Computed values

| crystal | space group | functional | result |
|---|---|---|---|
| C4H5N3 | No. 36 | r²SCAN+rVV10 | C 2p PDOS per atom integrated over occupied states 2.7; normalized first moment of the occupied C 2p projected density of states about the VBM -4.96 eV; H 1s PDOS per atom integrated over occupied states 0.6; normalized first moment of the occupied H 1s projected density of states about the VBM -5.32 eV; N 2p PDOS per atom integrated over occupied states 3.6; normalized first moment of the occupied N 2p projected density of states about the VBM -3.00 eV |
| FePd6Ga | No. 123 | DFT-r2SCAN | bulk modulus B 180 GPa |
| CaMgAg4Zn2 | R-3m | DFT-r2SCAN | shortest Mg–Ag distance 2.63 Å; shortest Ag–Zn distance 2.72 Å; shortest Ca–Ag distance 3.04 Å |
| TlPb2BrF4 | No. 123 | r²SCAN shifted to the HSE06 gap + spin-orbit coupling | no(589 nm) 2.10; c-axis refractive index at 589 nm 2.03 |